Computed values

Q: What does DFT (r2SCAN) give for θ-CuAl₂ with Sn substituted on Al sites at the (101)[010] symmetric tilt grain boundary (substitutional at an Al site 1.6 Å from the GB plane, one solute per 0.92 nm²) (remark: not checked against measurements; a lower structure of the clean boundary exists)?
A: The impurity segregation energy with respect to a substitutional lattice site in bulk CuAl₂ (negative if bound) is -0.10 eV.